First-principles data

At the r2SCAN level, ScNb2C2P in P6_3/mmc shows a resistivity at 300 K of 27.8 μΩ cm.
At the PBEsol level, WBe2 in Fd-3m shows a resistivity at 300 K of 11.8 μΩ cm.
According to PBEsol, Sc2IrPd in Fm-3m has a resistivity at 300 K of 6.5 μΩ cm.
According to PBEsol, ZrGa3 in I4/mmm has a resistivity at 300 K of 13.1 μΩ cm.
At the PBEsol level, ScTi2N3 in P-3m1 shows a resistivity at 300 K of 21.2 μΩ cm.
At the r2SCAN level, Nb2SnB in P6_3/mmc shows a resistivity at 300 K of 21.6 μΩ cm.
According to PBEsol, ReTc in Pmma has a resistivity at 300 K of 14.6 μΩ cm.
According to r2SCAN, anti-CdI2-type Ti2O in P-3m1 has a resistivity at 300 K of 19.5 μΩ cm.